DFT results

DFT (PBEsol) run on ordered Cs0.5Rb0.5CdSb (P4mm) finished: elastic stiffness coefficient c33 = 25.19 GPa, elastic stiffness coefficient c44 = 6.76 GPa, Poisson's ratio from the Hill-averaged bulk and shear moduli = 0.274, longitudinal wave velocity of the polycrystalline aggregate = 2.469 km s⁻¹, transverse sound velocity v_t of the polycrystalline aggregate = 1.378 km s⁻¹, Debye characteristic temperature from elastic data = 140.4 K
DFT (PBEsol) run on NbTa2SiC4 (P3m1) finished: elastic stiffness coefficient c33 = 377.5 GPa, elastic stiffness coefficient c44 = 53.61 GPa, Poisson's ratio from the Hill-averaged bulk and shear moduli = 0.340, longitudinal wave velocity of the polycrystalline aggregate = 6.097 km s⁻¹, transverse sound velocity v_t of the polycrystalline aggregate = 3.002 km s⁻¹, Debye characteristic temperature from elastic data = 426.9 K
DFT (r2SCAN) run on Bi2Ag3K2Fr (R-3m) finished: elastic stiffness coefficient c33 = 27.10 GPa, elastic stiffness coefficient c44 = 14.85 GPa, Poisson's ratio from the Hill-averaged bulk and shear moduli = 0.264, longitudinal wave velocity of the polycrystalline aggregate = 2.293 km s⁻¹, transverse sound velocity v_t of the polycrystalline aggregate = 1.298 km s⁻¹, Debye characteristic temperature from elastic data = 131.9 K
DFT (PBEsol) run on Ru5Nb2Ti3 (P4/mmm) finished: elastic stiffness coefficient c33 = 361.1 GPa, elastic stiffness coefficient c44 = 91.35 GPa, Poisson's ratio from the Hill-averaged bulk and shear moduli = 0.328, longitudinal wave velocity of the polycrystalline aggregate = 6.249 km s⁻¹, transverse sound velocity v_t of the polycrystalline aggregate = 3.161 km s⁻¹, Debye characteristic temperature from elastic data = 431.3 K
hybrid DFT (HSE06) run on InTi2S (R-3m) finished: elastic stiffness coefficient c33 = 181.2 GPa, elastic stiffness coefficient c44 = 50.72 GPa, Poisson's ratio from the Hill-averaged bulk and shear moduli = 0.293
hybrid DFT (HSE06) run on Zr6RuIn2 (P-62m) finished: elastic stiffness coefficient c33 = 165.4 GPa, elastic stiffness coefficient c44 = 52.79 GPa, Poisson's ratio from the Hill-averaged bulk and shear moduli = 0.325, longitudinal wave velocity of the polycrystalline aggregate = 4.644 km s⁻¹, transverse sound velocity v_t of the polycrystalline aggregate = 2.365 km s⁻¹, Debye characteristic temperature from elastic data = 282.0 K
DFT (PBEsol) run on Rh8Nb (I4/mmm) finished: elastic stiffness coefficient c33 = 429.5 GPa, elastic stiffness coefficient c44 = 197.4 GPa, Poisson's ratio from the Hill-averaged bulk and shear moduli = 0.265, longitudinal wave velocity of the polycrystalline aggregate = 6.374 km s⁻¹, transverse sound velocity v_t of the polycrystalline aggregate = 3.603 km s⁻¹, Debye characteristic temperature from elastic data = 496.6 K
DFT (PBEsol) run on CuMgP (P4/nmm) finished: elastic stiffness coefficient c33 = 173.1 GPa, elastic stiffness coefficient c44 = 61.84 GPa, Poisson's ratio from the Hill-averaged bulk and shear moduli = 0.292
DFT (PBEsol) run on TiSc2As3 (I4/mmm) finished: elastic stiffness coefficient c33 = 248.1 GPa, elastic stiffness coefficient c44 = 43.77 GPa, Poisson's ratio from the Hill-averaged bulk and shear moduli = 0.248, longitudinal wave velocity of the polycrystalline aggregate = 5.897 km s⁻¹, transverse sound velocity v_t of the polycrystalline aggregate = 3.413 km s⁻¹, Debye characteristic temperature from elastic data = 424.6 K
DFT (PBEsol) run on Mo2TaN3 (P-31m) finished: elastic stiffness coefficient c33 = 827.5 GPa, elastic stiffness coefficient c44 = 276.5 GPa, Poisson's ratio from the Hill-averaged bulk and shear moduli = 0.252, longitudinal wave velocity of the polycrystalline aggregate = 7.617 km s⁻¹, transverse sound velocity v_t of the polycrystalline aggregate = 4.387 km s⁻¹, Debye characteristic temperature from elastic data = 671.8 K
DFT (PBEsol) run on CuPdSr2As2 (P-6m2) finished: elastic stiffness coefficient c33 = 90.40 GPa, elastic stiffness coefficient c44 = 33.16 GPa, Poisson's ratio from the Hill-averaged bulk and shear moduli = 0.269, longitudinal wave velocity of the polycrystalline aggregate = 4.403 km s⁻¹, transverse sound velocity v_t of the polycrystalline aggregate = 2.475 km s⁻¹, Debye characteristic temperature from elastic data = 290.7 K
DFT (PBEsol) run on Y3La2 (R-3m) finished: elastic stiffness coefficient c33 = 77.37 GPa, elastic stiffness coefficient c44 = 22.69 GPa, Poisson's ratio from the Hill-averaged bulk and shear moduli = 0.229, longitudinal wave velocity of the polycrystalline aggregate = 3.508 km s⁻¹, transverse sound velocity v_t of the polycrystalline aggregate = 2.079 km s⁻¹, Debye characteristic temperature from elastic data = 215.6 K